Calculations on CsCl-type TiRu ((110) in-plane biaxial strain of +1.6%) with PBE yield a DOS near E_F (about ±0.2 eV) of 0.277 states/eV per atom, an average electron speed at the Fermi level of 6.171 10⁵ m/s, an energy relative to the unstrained structure of 7.717 meV/atom and an average in-plane normal stress (+ tensile, − compressive) of 5.210 GPa.
Calculations on trigonal Al2 C4 Ti3 W3 (P3m1, no. 156) with r2SCAN+SOC yield a DOS near E_F (about ±0.4 eV) of 0.374 states/eV per atom.
With r2SCAN, we obtain for NbW3Mo2 (Amm2) (+2.25% uniaxial strain along [010]) a volume per atom of 16.3 Å³/atom.
Calculations on trigonal As1 In4 P1 Sb2 (P3m1, no. 156) ((0001) in-plane biaxial strain of -1.5%) with r2SCAN yield a volume per atom of 30.4 Å³/atom.
With PBEsol, we obtain for orthorhombic Ga1 In2 N2 Sb1 (Imm2, no. 44) a DOS near E_F (about ±0.2 eV) of 0.164 states/eV per atom.
Calculations on rhombohedral Al1 Ga2 In1 Sb4 (R3m, no. 160) with LDA yield an E_form of -0.13 eV/atom.
Calculations on cubic Bi1 I1 (Fm-3m, no. 225) with r2SCAN+D3(BJ) yield a ρ of 7.518 g cm⁻³, an average nearest-neighbour interatomic distance of 3.335 Å, a lattice constant a of 6.670 Å and a minimum pair distance r_min around Bi sites of 3.335 Å.
With RPBE, we obtain for hexagonal Au1 Cu1 Sn2 (P-6m2, no. 187) ((0001) in-plane biaxial strain of +1.6%) a DOS near E_F (about ±0.2 eV) of 0.361 states/eV per atom.